Simulation summary

Q: What does RPBE//r2SCAN+rVV10 give for the etch step SF4(g) → F (on 3 La) + SF3 (on 2 La and 1 O), with the surface's La-O formed (SF4 breaking its S-F bond) on bare hexagonal La2O3(0001) (1.20 nm² cell) (remark: not checked against measurements)?
A: The reaction energy from separated reactants to product is -0.83 eV.

Q: What does DFT (r2SCAN) give for Y+V co-substituted HfO₂ with the tetragonal P42/nmc structure (cation-site fractions: 6.25% Y, 6.25% V) (zero stress, one Hf₂₈Y₂V₂O₆₄ special quasirandom structure (SQS)) (remark: the same calculation in r2SCAN+rVV10 missed its lab check; the tetragonal cell is distorted, and is tetragonal only on average; linear only in small fields)?
A: The mean static dielectric constant at fixed strain is 37.9, the lowest principal static κ at fixed strain is 21.4, the intermediate principal static dielectric constant (strain-clamped) is 42.3 and the maximum principal static dielectric constant, strain-clamped is 50.0.

Task: estimate the harmonic transition-state theory on r2SCAN+rVV10//rev-vdW-DF2 result for the reaction Co(cyclo[C(CHCH3)CHCHCHCH])(EtCp)* → Co(EtCp)* + cyclo[C(CHCH3)CHCHCHCH]* on Co(0001) (remark: the same calculation in rev-vdW-DF2 missed its lab check on barriers; its magnetic state may differ from rev-vdW-DF2's; an adsorbate's ring lies on the surface, and has nearly left its metal).
Answer: log10 of the forward rate constant in s⁻¹ at 200 °C 6.4, log10 of the forward rate constant in s⁻¹ at 300 °C 7.5 and log10 of the forward rate constant in s⁻¹ at 400 °C 8.3

Task: estimate the LAK on r2SCAN geometries result for an O atom (bonded to 3 In; to 4 In without the defect; 3.25 Å from the defect) at an O vacancy holding one H (charge -1; as H on metal; the missing O was bonded to 3 In; nearest metals In at 1.8 Å, In at 2.2 Å, In at 2.2 Å, In at 2.9 Å and In at 3.6 Å) in In-Ga-Zn oxide (amorphous, 10:1:1 metal atomic ratio) (remark: such values missed their lab check; a learned potential made the glass; it may ionize in a larger cell; metals trap two of the electrons, and in HSE06 such forms are almost never as stable as charge +1; the sign means little, as η is near 1).
Answer: C_Q (e²qQ/h) of ¹⁷O -2.55 MHz

Q: What does RPBE on r2SCAN+rVV10 geometries give for isolated Sc atom on defective free-standing ML 1H-MoTe₂ (one V_Te, upper Te sublayer) (remark: not checked against measurements)?
A: The Ea for penetration of the sheet from above, from the landing site is 3.29 eV and the through-layer migration barrier for an atom landing on the lower face, relative to its landing site is 0.21 eV.

Q: What does LC-ωPBE-D3(BJ)/SMD//B3LYP-D4 give for the aqueous cleavage of the Si-Ge bond of SiH2(GeH3)-GeH3 (a cluster model of SiGe) by HF with H3O⁺ (3 further explicit waters, etchant at 1 mol/L, its parts already together, associative path) (remark: this method missed its lab check; no saddle was found, so a constrained structure stands in for it; in ωB97M-V/SMD it lies below a neighboring minimum, so is no barrier from that side)?
A: The ΔG of TS2 vs. separated reactants (Si–Ge cleavage, 25 °C) is 150.0 kJ/mol.

Q: What does CCSD(T)//ωB97X-D3(BJ) (ωB97X-V for some structures) give for the formation of Mo(SiH₃O)(SiH₃)Cl₃ from MoOCl₃ and Si₂H₆ via gas-phase addition (remark: not checked against measurements; its basis overbinds saddles with such heavy atoms, so the barrier is probably too low)?
A: The enthalpic barrier at 298 K from infinitely separated reactants along the doublet reaction path is 76.4 kJ/mol.

Task: estimate the r2SCAN+rVV10 on rev-vdW-DF2 geometries result for an ordered monolayer of the aminosilane C16H34F3NSi (O-H* + R-SiMe2(NMe2) → O-SiMe2R* + HNMe2, R = 12,12,12-trifluorododecyl) on 4H-SiC (0001) bearing a single OH on each uppermost Si atom (grafting density 2.44 molecules/nm², 1 per simulation cell) (remark: not checked against measurements; on the hexagonally stacked one of this polytype's two terraces).
Answer: reaction energy per molecule relative to the uncoated surface and gas-phase molecules (negative = favorable) -1.09 eV

Task: estimate the DFT (PBEsol) result for Mg/Nb co-substituted Pca2₁ HfO₂ (Mg on 6.25% of cation sites, Nb on 12.5% of cation sites) (zero stress, one Hf₂₆Nb₄Mg₂O₆₄ special quasirandom structure (SQS)).
Answer: mean static dielectric constant at fixed strain 24.5, static dielectric constant along the long a axis at fixed strain 21.9, clamped static relative permittivity along b 26.9 and static dielectric tensor component ε33 at fixed strain, with 3 along the polar axis c 24.9

Task: estimate the rev-vdW-DF2//r2SCAN+rVV10 result for a neutral N atom on P's site in H:GaP(001)-2×2 (1.18 nm² periodic cell with one H atom on every dimer) (remark: r2SCAN+rVV10 missed its lab check).
Answer: segregation energy from the ninth atomic layer to the top atomic layer (a covered site) (negative if favourable) -0.41 eV, segregation energy from the ninth atomic layer to the top atomic layer (a threefold site next to one anion) (negative if favourable) -0.12 eV, layer-9-to-layer-3 segregation energy, counting atomic layers (negative means favourable) -0.56 eV, E_seg from atomic layer 9 to atomic layer 5 (negative if favourable) -0.03 eV and segregation energy E(atomic layer 7) − E(atomic layer 9) -0.13 eV

Task: estimate the r2SCAN+rVV10 result for a C atom (bonded to 3 H and N) of intact adsorbed MeNH2 on pristine TiN (100) facet (0.86 nm⁻² coverage).
Answer: r(C-H) 1.09 angstrom, r(C-N) 1.47 angstrom and height along the surface normal, measured from the adsorbate-free slab's topmost heavy atom 3.0 angstrom

Task: estimate the RPBE result for Sb_6 adsorbed on pristine CoSi₂(111) with an outermost Si-Co-Si trilayer (most favorable adsorption geometry found, cluster unreacted with the surface) (remark: the same calculation in r2SCAN+rVV10 missed its lab check; a larger cell may hold a lower, longer shape).
Answer: per-atom dissociation energy of the supported cluster into isolated adatoms -0.55 eV, energy required to detach a single atom from the cluster onto the bare surface as an isolated adatom -1.31 eV, E_bind per atom, free-atom reference (positive = stable) 2.73 eV, dissociation energy into adsorbed 4-atom and 2-atom clusters -1.78 eV and dissociation energy into adsorbed 3-atom and 3-atom clusters -2.44 eV

Task: estimate the PBE0-D3(BJ)/SMD//B3LYP-D4 result for the reaction CH₃C(O)OOH + SiH₂(OH)₂ → CH₃COOH + SiH(OH)₃ in aqueous solution (solutes in molecular (undissociated) form, 1 M in pure water, implicit solvation only) (remark: checked against only a few measurements).
Answer: change in Gibbs energy on reaction at 25 °C -443.6 kJ/mol

Task: estimate the HISS result for a substitutional tungsten impurity at the hafnium site in HfO₂ (Pca2₁, No. 29) (total spin moment of 2 μB in the 0 charge state and 3 μB in the -1 charge state) (remark: a lower electronic state was found; such values missed their lab check).
Answer: vertical electron photoionization energy of the defect in charge state -1 3.01 eV, vertical emission energy for radiative hole capture at charge state -1 3.96 eV and vertical valence-band-to-defect transition energy, initial charge 0 6.97 eV

Q: What does DFT (r2SCAN) give for vacancy-mediated scandium diffusion in Mo (Im3̄m, No. 229) (substitutional on the Mo site, paired with V_Mo)?
A: The Bader charge on Sc at the saddle point is 1.38 e, the Sc magnetic moment at the saddle point is 0 μ_B, the relaxation volume at the saddle point is -2.5 Å³ and the minimum Sc-Mo distance at the transition state is 2.75 angstrom.

Task: estimate the harmonic transition-state theory on rev-vdW-DF2 result for the reaction Zr(C2H5)CpCl2* → Zr(C2H4)CpCl2* + H* on Al-terminated D023-ZrAl3(110) (remark: this method missed its lab check on barriers; the barrier may be too low, as DFT didn't follow the whole path; the barrier may be far too high, as the path may not begin at the reactant's lowest pose).
Answer: log10(k_rev/s⁻¹) at 300 °C, per site at unit coverages 4.6

Task: estimate the r2SCAN+rVV10//rev-vdW-DF2 result for the reaction Co(iPr-dad)2* → Co(CH3CH(CH3)NCHCNCH(CH3)CH3)(iPr-dad)* + H* on Co/Si-terminated CoSi(100) precovered with 1.9 N(CH3)2 per nm² (1.56 nm² cell, iPr-dad: 1,4-diisopropyl-1,4-diazabutadiene) (remark: the same calculation in rev-vdW-DF2 missed its lab check on clean surfaces' barriers; the energy of spin polarization is rev-vdW-DF2's; any barrier to entering the layer is left out; the slab's lower magnetic state isn't used).
Answer: saddle-point energy with respect to the gaseous reactant -0.60 eV

Q: What does LAK with a full core hole on r2SCAN geometries give for an O atom (of a hydroxyl; neighbours Zn at 2.02 Å (which has 4 O), Zn at 2.06 Å (5 O), Zn at 2.06 Å (4 O); H at 0.975 Å; 0.97 Å from the defect) at interstitial H (charge +1; as a hydroxyl; nearest metals Zn at 2.4 Å, Zn at 2.4 Å, Zn at 2.5 Å, Zn at 2.6 Å and Zn at 2.8 Å) in amorphous Ga-Zn oxide (Ga:Zn = 1:5) (1 eV broadening, energy scale calibrated to ZnO's measured peak) (remark: not checked against measurements; a learned potential made the glass; includes a lasting rearrangement of the glass)?
A: The O K-edge σ_abs at peak 1 of 3 is 1.31 Mb, the O K-edge XAS peak cross-section (peak 2 of 3) is 1.27 Mb and the σ_peak (O K-edge XAS, peak 3 of 3) is 0.41 Mb.

Q: What does r2SCAN on r2SCAN+rVV10 geometries give for a Ni atom (in C3NiO3; bonded to 3 C, and to 3 Pt of the surface) of the adsorbed product of the step Ni(CO)4 → Ni(CO)3* + CO* on bare Pt(111) slab (0.94 nm⁻² coverage) (remark: the program warned about the relaxation's electronic state; the product may have lower forms)?
A: The Bader atomic charge q(Ni) in the electronic ground state is 0.51 e, the Bader charge of Ni with the core hole (hole charge included) is 0.57 e and the increase in the adsorbate's Bader electron population with the core hole (an overestimate of the charge transfer) is 0.88.

Q: What does r2SCAN+rVV10 give for a zero-bias MIM junction of FE Hf₀.₅Zr₀.₅O₂(001) (Pca2_1) with Mo(110) on both sides (8 cation planes thick, ordered alloy, bcc Mo strained to fit the film, abrupt single-domain model, polarization counted from cubic fluorite, with Ti in place of the metal of the electrode's first plane at its top interface, polarized toward the top interface, at the interface that the polarization points toward) (remark: not checked against measurements; the film reconstructed here)?
A: The number of contacts per unit area between film Hf and electrode Ti atoms is 12.6 per nm², the minimum d(Hf–Ti) across the interface (film Hf, electrode Ti) is 2.87 angstrom and the average Hf(film)–Ti(electrode) contact distance is 3.25 angstrom.

Task: estimate the r2SCAN+rVV10 result for a C atom (bonded to 3 H and C; one of 8 alike) of intact adsorbed Hf(NEt2)4 on bare Ru(0001) slab (0.63 nm⁻² coverage).
Answer: shortest C-H bond distance 1.09 angstrom, length of the longest carbon–hydrogen bond 1.10 angstrom, r(C-C) 1.51 angstrom and height along the surface normal, measured from the adsorbate-free slab's topmost heavy atom 3.1 angstrom

Task: estimate the DD-RSH-CAM result for a substitutional silver impurity at the hafnium site in ordered Hf₀.₅Zr₀.₅O₂ (Cmmm, No. 65).
Answer: nearest-neighbour Ag–O distance, charge state +1 2.01 angstrom, Ag displacement from the ideal lattice site, charge state +1 0.00 angstrom, nearest-neighbour Ag–O distance, charge state -1 2.14 angstrom, Ag displacement from the ideal lattice site, charge state -1 0.00 angstrom, nearest-neighbour Ag–O distance, charge state -2 2.16 angstrom and Ag displacement from the ideal lattice site, charge state -2 0.00 angstrom

Task: estimate the r2SCAN+rVV10 result for the reaction Ge-S + H2S → Ge-SH + H-S of one molecule with one Ge-S bond in GeS₂ in the amorphous state (one scissile bond of 2.15 Å selected for a low-lying transition state, with 3 S around the target Ge and 2 Ge around the leaving S, whose other bond is at 105° to it) (remark: this method missed its lab check on reaction energies; a learned potential made the glass; the attacked bond doesn't fully break).
Answer: reaction energy relative to the gas-phase molecule and the pristine glass (negative = exothermic) -0.93 eV

Q: What does RPBE give for diffusion of chlorine along the Σ3 (112)[11̄0] symmetrical tilt grain boundary in body-centered cubic tungsten (remark: the same calculation in r2SCAN missed its lab check; may depend on the cell's width; metastable, as the host can rebuild around the defect)?
A: The activation energy in the easiest direction minus the bulk value is -0.60 eV and the difference between grain-boundary and bulk activation energies plus segregation energy (lowest-barrier direction) is -1.36 eV.

Task: estimate the rev-vdW-DF2 result for an ordered monolayer of the carboxylic acid C7HF5O2 (R-COOH → RCOO* + ½ H2, R = pentafluorophenyl) on adsorbate-free Al(111) surface (grafting density 3.63 molecules/nm², 2 per simulation cell) (remark: not checked against measurements).
Answer: φ (uncoated substrate) 4.24 eV

Q: What does r2SCAN+rVV10 give for the band of the Si-O stretch of OH bonded to Si (mixed with the motion of the slab's own bonds; 4 modes per cell) at the reacting site before the step O-H* + SiMe3(NC4H8) → O-SiMe2(NC4H8)* + CH4 on a-SiO₂ (4.1 OH/nm²) (supercell cross-section 1.5 nm²) (remark: such values missed their lab check in r2SCAN+rVV10; one small patch, and a learned potential made the glass)?
A: The intensity-weighted band center in the harmonic approximation is 973 cm-1 and the harmonic wavenumber with deuterium substituted for hydrogen is 960 cm-1.

Q: What does DFT (r2SCAN) give for an excess oxygen atom in a-NbN (in one cell, at the highest saddle of the easiest endless path, with nearby atoms Nb 1.97, Nb 2.06, Nb 2.10, Nb 2.35 Å away) (remark: a learned potential made the glass; no mode is imaginary here, as the unstable one also moves the host)?
A: The vibrational frequency ν_min of O (lowest of 3 modes, fixed host) is 165 cm-1, the ν2 of O (fixed host, ν1 ≤ ν2 ≤ ν3) is 500 cm-1 and the ω_max of the three O vibrational modes in the frozen-host approximation is 757 cm-1.

Task: estimate the hybrid DFT (HSE06) result for Fe on Ga's site with added H near the interface of SiO2 on the polar faces of GaN (3.2 Å from the SiO₂/Ga-face GaN(0001) interface (interface 1), on the GaN side) (remark: one site in one model; one charge is only metastable; its depth differs with its charge; not checked against measurements).
Answer: thermodynamic charge transition level ε(0/-1) referenced to the GaN valence band maximum 3.29 eV

Task: estimate the r2SCAN ΔSCF on HSE06 geometries result for an O atom (bonded to 1 Ga at 1.88 Å, 2 Zn at 1.95 to 2.05 Å and 1 In at 2.31 Å; 5.3 Å from the defect's centre; 6.9 Å into the amorphous In3GaZn2O8 from the other interface) at an O vacancy with added 2 F (charge 0; 6.6 Å into the amorphous In3GaZn2O8 from the interface) in a stack of a-Al₂O₃/a-In₃GaZn₂O₈ stack (remark: atoms' shifts narrowly missed their lab check; one small model of the interface; includes a wider rearrangement of the stack).
Answer: XPS binding-energy shift of O 1s from the same atom's defect-free value 0.66 eV

Q: What does PBEsol ΔSCF on r2SCAN+rVV10 geometries give for an N atom (in a molecule with no bond to the surface; bonded to 2 C and Ta; N-C 1.45 Å, N-Ta 1.98 Å) of intact adsorbed Ta(NMe2)5 on (0001)-oriented α-Al₂O₃ with its surface hydroxylated to 15.3 bridging OH per nm² (0.73 nm⁻² coverage) (remark: not checked against measurements)?
A: The core-level N 1s binding-energy shift (relative to N bonded to 2 C and Ta in gaseous Ta(NMe2)5, 1.45, 1.45 and 1.98 Å from its heavy neighbours) is -0.61 eV.

Q: What does harmonic transition-state theory on rev-vdW-DF2 give for the reaction Si3H8* + Cl* → SiH3SiH2SiH2* + HCl* on Si-terminated IrSi(011) (axes b < a < c) precovered with 7.6 Cl per nm² (cell cross-section 1.57 nm^2) (remark: this method missed its lab check on clean surfaces' barriers; the layer rearranges into a higher form than its reference, and a lower one may exist; may be too fast, as any rise to the separated fragments isn't counted)?
A: The 200 °C forward rate constant per site at unit coverages, log10(k/s⁻¹) is -3.7, the 300 °C forward rate constant per site at unit coverages, log10(k/s⁻¹) is -1.2 and the 400 °C forward rate constant per site at unit coverages, log10(k/s⁻¹) is 0.5.

Q: What does RPBE//rev-vdW-DF2 give for dissociation of adsorbed CH₃C(C)O into adsorbed CH₃CC and adsorbed O on Si-terminated MnP-type RhSi(011) (axes b < a < c) precovered with 15.2 Si atoms/nm² (cell cross-section 1.58 nm^2) (remark: the surface itself rearranges; the barrier may be too high, as the path starts above the reactants' lowest state)?
A: The reaction barrier measured from the adsorbed reactant is 1.63 eV.